{"formula": "MnCo2Al3", "sg": "P4/mmm", "case": "(110) surface, 6.0 Å film", "xc": "HSE12s", "calculated bandgap [eV]": 0.00}
{"formula": "Cs₂PbSn₂Te₄", "sg": "C2/m, no. 12", "case": "Sn_{Te}[0] (5-fold site), 27-atom cell", "xc": "HSE12", "calculated maximum bandgap in the neighbourhood of the Fermi energy [eV]": 0.471, "calculated HOMO-LUMO gap [eV]": 0.471, "net spin magnetisation per cell [μ_B]": 2, "maximum atom-resolved spin moment [μ_B]": 0.519}
{"formula": "Pd₄Sb₄Zr₃", "sg": "P1, no. 1", "case": "Zrᵢ[0], 33-atom cell", "xc": "BEEF-vdW", "DOS within ~0.4 eV of EF [states/eV per atom]": 0.453}
{"formula": "Fe₇W₆ μ phase", "case": "(10-11) surface, 4.0 Å film", "xc": "PBEsol+SOC", "E_vac − EF [eV]": 4.53}
{"formula": "In2Ga2AlN5", "sg": "Cm", "case": "C substituting for N (next to 2 Ga and 2 In), 1 in 25", "xc": "r²SCAN", "substitution energy E_sub [eV]": 3.27}
{"formula": "OZr₂", "case": "(010) thin film, about 8 Å thick, with Ti for the outermost Zr", "xc": "HISS", "maximum atom-resolved spin moment [μ_B]": 1.160}
{"formula": "In₃Sn", "sg": "Pm-3m, no. 221", "case": "(111) surface, 5.4 Å film", "xc": "r²SCAN", "remark": "doubtful", "DOS within ~0.2 eV of EF [states/eV per atom]": 0.381}
{"formula": "MgYZn", "sg": "P-62m, no. 189", "xc": "vdW-DF3-opt2", "DOS within ~0.2 eV of EF [states/eV per atom]": 0.811}
{"formula": "H₂PdRb₂", "sg": "I4/mmm, no. 139", "case": "(100) surface, 10.6 Å film", "xc": "PBEsol", "remark": "doubtful", "E_vac − EF [eV]": 2.39}
{"formula": "Pt2Si", "sg": "I4/mmm", "xc": "r²SCAN", "DOS within ~0.4 eV of EF [states/eV per atom]": 0.255}
{"formula": "CdCl₆CrRb", "sg": "P312, no. 149", "case": "Mn_{Cr}, 1 in 6", "xc": "r²SCAN+rVV10", "remark": "doubtful", "calculated maximum bandgap in the neighbourhood of the Fermi energy [eV]": 1.510}
{"formula": "roquesite (CuInS₂)", "case": "As_{In}, 1 in 8", "xc": "r²SCAN", "calculated maximum bandgap in the neighbourhood of the Fermi energy [eV]": 0.547, "calculated HOMO-LUMO gap [eV]": 0.547, "experiment": "undoped CuInS2 (chalcopyrite, I-42d): band gap 1.55 eV (direct)"}
{"formula": "Zr5Ni4Al", "sg": "P4/m", "case": "Sc substituting for Zr (4-fold site), 1 in 15", "xc": "r²SCAN", "DOS within ~0.4 eV of EF [states/eV per atom]": 0.715}
{"formula": "Co6BGe2", "sg": "P-62m", "case": "Si substituting for Ge, 1 in 6", "xc": "PBEsol", "substitution energy E_sub [eV]": -0.92}
{"formula": "ordered Ga₀.₈Al₀.₂P", "sg": "R3m, no. 160", "case": "Xeᵢ[0], 40-atom cell", "xc": "PBE0@PBE", "calculated maximum bandgap in the neighbourhood of the Fermi energy [eV]": 1.562, "calculated HOMO-LUMO gap [eV]": 1.562}
{"formula": "Cu₂NiPtSc₂Sn₂", "sg": "P-4m2, no. 115", "xc": "PBEsol", "DOS within ~0.4 eV of EF [states/eV per atom]": 0.377}
{"formula": "W4Cr5", "sg": "I4/mmm", "case": "(110) surface, 12.6 Å film", "xc": "HISS", "remark": "doubtful: it includes the strain energy of another functional's geometry", "surface energy γ [J/m2]": 3.88}
{"formula": "AuCu₂NiZn₄", "sg": "R-3m, no. 166", "case": "Au_{Ni}[0], 32-atom cell, from the pure elements", "xc": "PBEsol", "formation enthalpy [eV]": 0.06}
{"formula": "Se₃Y₄Zn", "sg": "I4/mmm, no. 139", "xc": "r²SCAN", "unit cell dimension a [Å]": 5.794, "cell length c [Å]": 11.57}
{"formula": "AgHfZr", "sg": "I4mm, no. 107", "xc": "PET-OMat-S (machine-learned potential)", "average volume per atom [Å3/atom]": 21.1}
{"formula": "CuNaTe₃Zr", "sg": "Pnma, no. 62", "case": "(100) surface, 14.7 Å film", "xc": "PBEsol", "E_vac − EF [eV]": 3.38}
{"formula": "Rh₂Sn₂Sr", "sg": "P4/nmm, no. 129", "case": "(100) surface, 9.0 Å film", "xc": "r²SCAN", "⟨dNN⟩ [Å]": 2.722, "slab thickness d between the centres of the outermost atoms [Å]": 7.146, "minimum distance between any two atoms [Å]": 2.551}
{"formula": "AgCu₅Ni₂", "sg": "Pmm2, no. 25", "case": "(110) surface, 4.2 Å film", "xc": "r²SCAN+rVV10", "DOS within ~0.2 eV of EF [states/eV per atom]": 0.851}
{"formula": "ordered AlP₀.₅Sb₀.₅", "sg": "Fdd2, no. 43", "xc": "HSE06", "direction-averaged hole mass mh (harmonic mean) [m_e]": 0.331}